Computed values

1. CuAgGe4N6 [Amm2, no. 38]: GAM N(E) within ~0.4 eV of E_F 0.413 states/eV per atom
2. Co3PdPt2 [Amm2], no spin: GGA-PBEsol N(E) within ~0.4 eV of E_F 2.366 states/eV per atom
3. Cu2ZnSnS4 [Ama2, no. 40], +2.4% [100] uniaxial strain: GGA-PBEsol N(E) within ~0.4 eV of E_F 0.303 states/eV per atom, energy relative to the unstrained structure 2.100 meV/atom, uniaxial stress (+ tensile, − compressive) 1.390 GPa
4. CoNi7B4 [Amm2], -1% uniaxial strain along [001]: GGA-PBEsol N(E) within ~0.4 eV of E_F 0.700 states/eV per atom, spin polarization near the Fermi level -7.16 %, largest local spin magnetic moment μ_spin 0.503 Bohr magnetons, energy relative to the unstrained structure 0.986 meV/atom, uniaxial stress (+ tensile, − compressive) -3.857 GPa
5. Sc6Bi4SeS [C2, no. 5]: WC N(E) within ~0.4 eV of E_F 0.479 states/eV per atom
6. Cr3GaC2 [P6_3/mmc, no. 194], +1% [11-20] uniaxial strain: GGA-PBEsol N(E) within ~0.4 eV of E_F 0.981 states/eV per atom, spin polarization near the Fermi level 6.58 %, largest local spin magnetic moment μ_spin 0.690 Bohr magnetons, energy relative to the unstrained structure 0.809 meV/atom, uniaxial stress (+ tensile, − compressive) 2.550 GPa
7. Cs4CrSiBr12 [R-3m, no. 166]: LDA N(E) within ~0.4 eV of E_F 0.742 states/eV per atom, spin polarization near the Fermi level 30.08 %, largest local spin magnetic moment μ_spin 2.201 Bohr magnetons
8. Ta4Ru2NiAl9 [P4mm, no. 99], (001) plane strained biaxially by -4.5%: LDA+SOC N(E) within ~0.4 eV of E_F 0.596 states/eV per atom
9. Hf2TiCrN4 [Imma, no. 74]: BEEF-vdW N(E) within ~0.4 eV of E_F 0.460 states/eV per atom, spin polarization near the Fermi level -3.13 %, largest local spin magnetic moment μ_spin 1.854 Bohr magnetons
10. TiNi3Ge2 [P6_3/mmc, no. 194], -1.6% [0001] uniaxial strain: TM N(E) within ~0.4 eV of E_F 0.694 states/eV per atom
11. ordered ZnP0.5Sb1.5 [Cmc2_1, no. 36]: r²SCAN N(E) within ~0.4 eV of E_F 0.163 states/eV per atom
12. Sn2Cu5S7 [C2, no. 5], +2.4% (100) biaxial strain, out-of-plane dimension fixed: v2-sregTM N(E) within ~0.4 eV of E_F 0.433 states/eV per atom
13. HfSb2 [Pnma, no. 62]: GGA-PBEsol N(E) within ~0.4 eV of E_F 0.248 states/eV per atom
14. VCo3 [P63/mmc], -2% biaxial strain in the (10-10) plane: GGA-PBEsol N(E) within ~0.4 eV of E_F 0.972 states/eV per atom, energy relative to the unstrained structure 15.75 meV/atom, ⟨σ_∥⟩ (tension positive) -12.53 GPa
15. CoNi5O8 [F-43m, no. 216], (111) plane strained biaxially by -1%: r²SCAN (remark: doubtful: the cells may be in different spin or electronic states, so their differences needn't come from the stated change) N(E) within ~0.4 eV of E_F 0.544 states/eV per atom, spin polarization near the Fermi level 84.09 %, largest local spin magnetic moment μ_spin 2.305 Bohr magnetons
16. W2Re2S5Te3 [P3m1], -1% biaxial strain in the (0001) plane: HSE06+D3(BJ) N(E) within ~0.4 eV of E_F 0.268 states/eV per atom
17. HgFe [P4/mmm, no. 123], at the lattice parameters of PtFe: GAM N(E) within ~0.4 eV of E_F 1.527 states/eV per atom, largest local spin magnetic moment μ_spin 2.742 Bohr magnetons, spin-orbit-induced magnetic anisotropy energy (positive for an easy axis) 0.281 meV/atom, MAE per unit volume (positive for easy-axis anisotropy) 3.130 MJ/m³, orbital magnetic moment of the most magnetic element 0.051 Bohr magnetons
18. Fe2NiB [I-4, no. 82], +1% [001] uniaxial strain: GGA-PBEsol N(E) within ~0.4 eV of E_F 0.931 states/eV per atom, spin polarization near the Fermi level -18.26 %, largest local spin magnetic moment μ_spin 1.878 Bohr magnetons, energy relative to the unstrained structure 1.053 meV/atom, uniaxial stress (+ tensile, − compressive) 3.459 GPa
19. Nb3Ru5Ni4 [Pmmm], -3% biaxial strain in the (100) plane, other dimensions held: r²SCAN+rVV10+SOC N(E) within ~0.4 eV of E_F 0.714 states/eV per atom, energy relative to the unstrained structure 48.82 meV/atom, ⟨σ_∥⟩ (tension positive) -21.09 GPa
20. Cu3Co4Ni5 [Pmm2, no. 25], P = 20 GPa: LDA N(E) within ~0.4 eV of E_F 1.310 states/eV per atom, spin polarization near the Fermi level -55.93 %, largest local spin magnetic moment μ_spin 1.602 Bohr magnetons
21. HfZr2TiN4 [Pmmm, no. 47]: HSEsol N(E) within ~0.4 eV of E_F 0.291 states/eV per atom
22. BaCaLi2Bi4 [Imma]: vdW-DF2 (remark: doubtful) N(E) within ~0.4 eV of E_F 0.644 states/eV per atom
23. Au7In2Ga2 [C2/m, no. 12], (001) plane strained biaxially by -1.5%: HSE06 N(E) within ~0.4 eV of E_F 0.259 states/eV per atom, ⟨σ_∥⟩ (tension positive) -1.335 GPa
24. Pb4Si3 [R3m, no. 160]: SCAN N(E) within ~0.4 eV of E_F 0.287 states/eV per atom